Computed values

DFT-LDA run on Ru-Pt-Ni-Al compound RuPtNi2Al2 (P4mm), (110) surface, 7.9 Å film finished: density of states N(E) averaged over approximately EF ± 0.2 eV = 0.763 states/eV per atom
BEEF-vdW run on BaCo2N2 (barium cobalt nitride), (101) thin film, about 8 Å thick (on the ordered crystal's own axes) finished: density of states N(E) averaged over approximately EF ± 0.2 eV = 0.503 states/eV per atom